Calculated properties

r²SCAN+rVV10 gives a free-standing (-111) film of 5 cation layers cut from monoclinic (P21/c) HfO2 (with 3 HCl taken up on each face per 44 Å² cell) (remark: not checked against measurements) an average bond length d_avg of Cl at the surface (cation coordination number 1) of 2.54 Å, an average Bader charge of surface Cl bonded to 1 cation of -0.67 e, an average surface M–Cl_2c bond length of 2.54 Å, a mean Bader charge of 2-coordinate chlorine at the surface of -0.64 e, an average surface M–O_3c bond length of 2.06 Å and a mean Bader charge of 3-coordinate oxygen at the surface of -1.28 e.